compound  case  functional  remark  activation energy relative to the start of the reaction path [eV]  ΔETS vs. isolated reactants [eV]
α-cristobalite SiO2(101) slab terminated by 4.9 single Si–OH groups per nm² of surface  etch step (*O)3Si(NH2) + HCl(g) → (*O)3SiCl + NH3(g) (HCl replacing NH2), periodic slab with a lateral area of 1.63 nm²  HSE06-D3(BJ)//r2SCAN+rVV10 with a ωB97M-V cluster correction  r2SCAN+rVV10 missed its lab check on barriers; a higher saddle may lie on the way; the saddle covers only a later part of the step  0.66  -0.07